DFT results

| Formula | Symmetry | System | Functional | Remark | Result |
|---|---|---|---|---|---|
| conversion of adsorbed Ti(N(CH3)2)2Cl2 and AlH3 species into adsorbed Ti(N(CH3)2)2Cl and AlH3Cl species on Al3Ti(110) with Al termination | - | - | rev-vdW-DF2 | - | d(Ti–Cl) at the transition state for the bond being cleaved 3.40 Å; Cl–Al distance in the transition state, forming bond 2.48 Å; ν_imag of the transition state (magnitude, slab frozen) 89 1/cm; Bader charge on the adsorbate in the transition state (net) -2.80 e; ZPE correction to Ea,fwd -0.06 eV |
| amorphous ternary oxide containing indium and zinc in a mole ratio of 5 to 1 | - | O atom (bonded to 3 In and 1 Zn at 2.01 to 2.28 Å), defect-free quenched configuration #1 | HSE06 on r2SCAN geometries | such values missed their lab check; a learned potential made the glass | ¹⁷O quadrupole coupling C_Q (eQV_zz/h) -3.41 MHz |
| gas-phase reaction BF3(NH3) → BF3 + NH3 | - | - | a collision-limit estimate on CCSD(T)//PBE0-D3(BJ) | not checked against measurements | upper bound on log10(k∞/s⁻¹) at 200 °C 8.6; upper bound on log10(k∞/s⁻¹) at 300 °C 10.1; upper bound on log10(k∞/s⁻¹) at 400 °C 11.2 |
| gas-phase DI channel e⁻ + LaCl3(C2H4) → 2e⁻ + LaCl2(C2H4)⁺ + Cl | - | - | r2SCAN-D4//ωB97X-D3(BJ) | not checked against measurements | thermochemical threshold at 0 K 10.86 eV |
| 4H-SiC | P63mc | interstitial Ag, net spin 1 μB at charge +2 and 0 μB at charge +1, in a metastable form at charge +1 | DD-r2SCAN | - | configuration-coordinate difference ΔQ between the q = +2 and q = +1 equilibrium geometries 0.70 amu^½ Å; largest atomic displacement between the +2 and +1 charge states 0.06 Å |
| slab model of the monoclinic HfO2 (-111) surface (P21/c, free-standing, 6 cation layers) | - | bare, doped with 1 Si for Hf per 44 Å² cell, dopants in the second cation layer | LDA on r2SCAN+rVV10 geometries | the same calculation in r2SCAN+rVV10 missed its lab check | seg. energy vs. mid-slab position (negative = favourable) -0.079 eV per Si |
| aqueous oxidation of the Si-Si bond of Si(SiH3)(SnH3)(OH)-SiH3 (a cluster model of SiGeSn) by HO2⁻ | - | multistep oxidation in 1 M etchant with 3 extra explicit solvent waters | PBE0-D3(BJ)/SMD//B3LYP-D4 | this method missed its lab check; a lower path may exist | Gibbs free energy barrier at 25 °C (largest rise from the reactants or any preceding minimum) 49.8 kJ/mol; decadic logarithm of the Eyring–Polanyi rate per bond in s⁻¹ at 25 °C with etchant at 1 mol dm⁻³ 4.1 |
| bare (0001) face of ruthenium | - | reaction Hf(OtBu)4 → Hf(OtBu)3* + OtBu* (Hf(OtBu)4 = tetrakis(tert-butoxo)hafnium) at a full inhibitor layer of ethanol (bound by EtOH → C2H5O* + ½ H2; 5.7 per nm²), 1.57 nm² supercell, gas pressure 10 Pa | transition-state theory on r2SCAN+rVV10 | not checked against measurements; from a constrained structure, not a true saddle; the inhibitors move aside, over an unknown barrier; with estimated vibrations | log10 of the attempt frequency for reaction from the adsorbed state in s⁻¹ at 250 °C 11.8; log10 of the surface reaction rate constant relative to the adsorbed state, k in s⁻¹, T = 250 °C -21.2 |
| gaseous PtH⁺ | - | singlet, cation of: platinum monohydride | B2GP-PLYP-D3(BJ)//ωB97X-D3(BJ) | the ion may have a lower form | Eel(S = 1) − Eel(S = 0) 0.15 eV |
| ZnInGaO4 | R3m | H on O's site, ordered model, (1 Ga + 3 Zn)-coordinated O site, charge +1, no free-carrier scattering, 1e20 defects/cm³ | r2SCAN + T-matrix and Boltzmann transport | this method missed its lab check on dopants that give free carriers; the defect's scattering is probably a little low; the real, disordered material conducts heat much less well | in-plane (⊥ c) lattice thermal conductivity at 300 K 22.0 W/(m K); c-axis lattice thermal conductivity κL at 300 K 17.3 W/(m K) |
| C40 TaSi2 | P6222 | r2SCAN structure | HSE06 + Boltzmann transport with a constant relaxation time | the same calculation in r2SCAN missed its lab check on Hall coefficients for a constant mean free path; the mean Hall coefficient's sign depends on the scattering that is assumed | ordinary low-field Hall coefficient RH for B ∥ a at 295 K (negative for electrons) -1.57 ×10⁻¹⁰ m³/C; ordinary weak-field Hall coefficient at 295 K with the field along the c axis (negative for electron-like carriers) 3.25 ×10⁻¹⁰ m³/C; ordinary RH at 295 K (low-field limit, directional average, negative if electron-like) 0.037 ×10⁻¹⁰ m³/C |
| the gas-phase ligand exchange MoOF4 + SiH(CH3)3 → MoH(O)F3 + SiF(CH3)3 | - | - | transition-state theory with Eckart tunneling on PBE0-D3(BJ)//ωB97X-D3(BJ) | not checked against measurements; part of the path wasn't followed, so the barrier may be higher | log10 rate constant (cm3 molecule-1 s-1, 100 °C, high-P limit) -23.3; log10 rate constant (cm3 molecule-1 s-1, 200 °C, high-P limit) -21.6; log10 rate constant (cm3 molecule-1 s-1, 300 °C, high-P limit) -20.4; log10 rate constant (cm3 molecule-1 s-1, 400 °C, high-P limit) -19.5 |
| bare Mo(110) | - | reaction MoO2Cl2 → MoOCl2* + O* at a full inhibitor layer of pyrrole (bound by pyrrole → C4H4N* + ½ H2; 4.6 per nm²), 1.54 nm² cell, gas at 10 Pa | transition-state theory on rev-vdW-DF2//r2SCAN+rVV10 | not checked against measurements; from a constrained structure, not a true saddle; includes a rearrangement of the surface; the adsorbed precursor is ionized, so this holds only at about one per cell; the inhibitors move aside, over an unknown barrier; the product can fall back, so it assumes a further step that takes 1 s; the top may be a constrained point on the way into the layer; with estimated vibrations | log10 of the net rate per site in s⁻¹ at 250 °C, for this reaction in the absence of competing ones -0.4; log10 of the net rate per site in s⁻¹ at 400 °C, for this reaction in the absence of competing ones -3.5; log10 of the net rate per site in s⁻¹ at 550 °C, for this reaction in the absence of competing ones -5.4 |
| a shorted capacitor of tetragonal (P4mm) BaTiO3 (001) between TiN(001) electrodes | - | 16 cation planes thick, ending in TiO2 below and BaO above, rock-salt TiN strained to fit the film, abrupt single-domain model | r2SCAN+rVV10 | not checked against measurements; the electrode is strained by up to 6.1%; carriers spilled into the film in r2SCAN+rVV10, so barriers and fields reflect a pinned band edge, not the interface | top-electrode voltage at which both polarization states are equally stable (to first order) -1.59 V |
| W | - | hafnium at a substitutional site | r²SCAN | the same calculation in PBEsol missed its lab check | triply degenerate eigenvalue of the elastic dipole tensor (> 0 for dilatation of the crystal) 7.1 eV |
| intermediate in the aqueous cleavage of the Si-C bond of SiF3-CH(SiH3)2 (a cluster model of SiC or SiCO) by F⁻ | - | 3 further explicit waters, etchant at 1 mol/L, associative path; at this point: adduct | B3LYP-D4/C-PCM | - | interatomic distance r(Si-C) for the bond to the departing group 1.922 Å; internuclear separation R(Si–O) of the new bond 2.016 Å; bond angle between the newly attached and departing groups 179 degrees |
| adsorbate-free Cu (111) facet | - | adsorbed product of the step SiMe3* → SiMe2* + Me* (earlier: SiMe3(NMe2) dissociates at its bond to NMe2), adsorbed at a surface density of 1.14 × 10¹⁴ per cm² | r2SCAN on r2SCAN+rVV10 geometries | the product may have lower forms | surface work function in the presence of the adsorbate 3.75 eV |
| adsorbed BI3 on alpha-cristobalite SiO2(101), 4.9 single SiOH/nm² | - | not dissociated, surface concentration 0.61E14 cm-2 | r2SCAN+rVV10 | - | E_def,surf 0.71 eV; molecular deformation energy on adsorption 1.00 eV; interaction energy (E_int) of the distorted fragments, adsorbate and surface -2.70 eV; adsorption energy contribution from nonlocal vdW correlation -0.37 eV; change in vibrational zero-point energy (ZPE) due to adsorption 0.02 eV; maximum harmonic frequency of the adsorbate 846 1/cm |
| amorphous ternary oxide containing gallium and zinc in a mole ratio of 1 to 5 | - | Zn atom (neighbours O at 1.95, 1.96, 1.98 and 2.12 Å; nearest metal Zn at 2.75 Å; 2.27 Å from the defect) at an O vacancy (charge +1; the missing O was bonded to 1 Ga and 3 Zn; nearest metals Ga at 1.8 Å, Zn at 2.3 Å, Zn at 2.3 Å, Zn at 2.4 Å and Zn at 3.5 Å) | LAK on r2SCAN geometries | a learned potential made the glass; this form is never the stable one in HSE06 | spin-up minus spin-down s-electron count in the atomic PAW sphere -0.002 electrons; np↑ − np↓ within the atomic PAW sphere 0.001 electrons; local d spin magnetization in the PAW sphere 0.009 electrons |
| GaP | No. 216 | substitutional Mg on the Ga site at the (111) intrinsic stacking fault, charge state -1 | r2SCAN (VASP) | - | net atomic charge of Mg from Bader analysis, site nearest the fault plane 1.6 e; d_min(Mg–P) at the site closest to the fault plane 2.469 Å; off-site shift Δr(Mg) at the site closest to the fault 0.01 Å; Bader charge on Mg in the bulk-like region far from the fault 1.6 e; smallest magnesium–phosphorus separation well away from the fault 2.461 Å; off-site shift Δr(Mg) at a site remote from the fault 0.01 Å |
| gaseous Cu(guan) | - | guan: N,N'-diisopropyl-2-dimethylamidoguanidinato | PBE0-D3(BJ) | - | minimum Cu-N distance from the central atom to a ligand 1.994 Å; longest Cu–N coordination distance at the Cu center 1.997 Å; IAO charge on the central Cu 0.62 e; q(Cu) of the central atom from Bader analysis 0.55 e |
| an O vacancy near the interface of amorphous SiO2 on amorphous InGaZnO4 | - | 2.2 Å into the amorphous InGaZnO4 from interface 2, total charge +1, reaction: H in the O vacancy → the vacancy + H on a nearby anion | HSE06 + transition-state theory with a kT/h prefactor | one path at one site in one model; not checked against measurements | log10 of the ZPE-corrected forward rate constant in s⁻¹ at 125 °C -2.7; log10 of the ZPE-corrected forward rate constant in s⁻¹ at 400 °C 3.9 |
| thermal atomic layer deposition of RhSi from Rh(CH2CHCH2)3, SiHCl3 and H2, in that order, on the silicon-terminated RhSi(011) surface (MnP structure, b < a < c) | - | doses: 10 Pa for 2 s then 100 Pa for 10 s then 100 Pa for 10 s, with 5 s purges | a mean-field microkinetic model on r2SCAN+rVV10//rev-vdW-DF2 (worse than guessing on published processes) | this model missed its lab check; growth from the precursor alone may be false; the precursor already loosens a ligand as it lands; the model has no sink for the precursor's carbon, so any that stays limits growth; self-limited growth, off the film's composition; not yet steady | net number of Rh atoms deposited per unit area per cycle at 100 °C 0.23 atoms/nm²; net number of Si atoms deposited per unit area per cycle at 100 °C 0.00 atoms/nm² |
| LaF3(0001) slab | - | ligand transfer F* + Hhfac → hfac* + HF, which hands hfac to a top La atom (originally bonded to 9 F), 1.33 nm² surface cell | RPBE//r2SCAN+rVV10 | not checked against measurements; includes a rearrangement after desorption | desorption energy (E_des) of the gas-phase product -0.48 eV |
| amorphous ternary oxide containing gallium and zinc in a mole ratio of 1 to 2 | - | O atom (bonded to 4 Zn at 1.93 to 2.02 Å), defect-free quenched configuration #2 | LAK on r2SCAN geometries | such values missed their lab check; a learned potential made the glass | ¹⁷O quadrupole coupling C_Q (eQV_zz/h) -2.43 MHz |
| the aqueous cleavage of the Ge-Ge bond of GeH2(GeH3)-GeH3 (a cluster model of germanium) by NH3 | - | 3 further explicit waters, etchant at 1 mol/L, direct path with no adduct | PBE0-D3(BJ)/SMD//B3LYP-D4 | this method missed its lab check | G_rel of the reactant complex (RC) at 25 °C, with the infinitely separated reactants set to zero 25.0 kJ/mol; Gibbs energy of the first intermediate relative to the separated reactants (with the bond broken and a new group on the center, 25 °C) 136.6 kJ/mol; Gibbs free energy of the second intermediate (bond cleaved, new group on the central atom) relative to the separated reactants at 25 °C 139.4 kJ/mol; ΔG‡ for H transfer via TS3 measured from the separated reactants at 25 °C 152.9 kJ/mol; ΔGPC relative to isolated reactants (T = 25 °C) 67.9 kJ/mol |
| slab model of the monoclinic HfO2 (-111) surface (P21/c, free-standing, 8 cation layers) | - | lateral cell dimensions optimized, as-cut areas used, no adsorbates | r2SCAN+rVV10 | not checked against measurements | eff. coordination no., cation layer 1 from the surface, avg. of both faces 5.9; eff. coordination no., cation layer 2 from the surface, avg. of both faces 6.8; eff. coordination no., cation layer 3 from the surface, avg. of both faces 6.8; eff. coordination no., cation layer 4 from the surface, avg. of both faces 6.8 |
| O vacancy close to the GaN(0001)/Al2O3 interface | - | a-Al2O3/GaN(000-1) N-face, interface 2, 2.9 Å into the a-Al2O3, site bonded to 3 Al | HSE | one site in one model; includes a wider rearrangement of the stack; a lower structure may be missing; this method missed its lab check; includes rebonding | configuration-coordinate difference ΔQ between the +2 and 0 charge states 17.2 amu^½ Å |
| reaction CoCl* + H* → Co* + HCl* on Si-terminated CoSi2(111) precovered with 8.1 Cl per nm² | - | surface cell area 1.12 nm² | harmonic transition-state theory on optB88-vdW//rev-vdW-DF2 | the same calculation in rev-vdW-DF2 missed its lab check on clean surfaces' barriers; the layer rearranges into a higher form than its reference, and a lower one may exist; the surface itself rearranges; only an estimate, as no saddle converged; may be too fast, as any rise to the separated fragments isn't counted | log10(kf/s⁻¹) at 200 °C, per site at unit coverages 1.2; log10(kf/s⁻¹) at 300 °C, per site at unit coverages 3.4; log10(kf/s⁻¹) at 400 °C, per site at unit coverages 4.9 |
| monoclinic HfO2 (P21/c) with uncompensated O vacancies on 3.12% of O sites | - | epitaxially constrained to the polar phase's 0% biaxially strained (111) plane, in its own most stable orientation, Hf32O62 cell | GGA-PBEsol | not checked against measurements; the monoclinic phase is strongly distorted | shortest axis of the pseudocubic unit cell 5.052 Å; bpc (apc ≤ bpc ≤ cpc) 5.160 Å; pseudocubic long-axis length 5.364 Å |
| freestanding (10-10)-oriented film of wurtzite GaN (P63mc, 6 cation layers thick) | - | 3 adsorbed HF per face in a 2×1 cell (33 Å²) | LDA on r2SCAN+rVV10 geometries | not checked against measurements | surface energy (mean of both faces, relative to the crystal and free HF at 0 K) -1.2 J m⁻²; 0 K formation energy E_form relative to wurtzite bulk (P63mc) and HF(g) -207.7 meV per cation; adsorption energy per HF relative to the bare film (negative if favorable) -2.148 eV |
| YRhGe | No. 62 | r2SCAN cell and atomic positions, with c > a > b | PBEsol + Boltzmann transport with a constant mean free path | the same calculation in r2SCAN missed its lab check | ordinary low-field Hall coefficient RH for B ∥ a at 295 K (negative for electrons) 3.00 ×10⁻¹⁰ m³/C; normal Hall coefficient at 295 K (low field along b, negative for n-type conduction) 2.24 ×10⁻¹⁰ m³/C; ordinary weak-field Hall coefficient at 295 K with the field along the c axis (negative for electron-like carriers) -3.78 ×10⁻¹⁰ m³/C; ordinary RH at 295 K (low-field limit, directional average, negative if electron-like) 0.486 ×10⁻¹⁰ m³/C |